Computed values

According to transition-state theory on HSE06-D3(BJ)//r2SCAN+rVV10, diethyl disulfide adsorbed on SiOCH model surface of methylated a-SiO2 (2.8 Si-CH3/nm², 1.4 OH/nm²) (1.45 nm² surface unit cell, gas-phase pressure of 10 Pa) (remark: not checked against measurements; one patch of a glass that a learned potential made; the slab may have a lower form) has a log10 of the equilibrium fractional coverage of the molecular (non-dissociated) precursor state at 250 °C, ignoring its reactions of -5.4.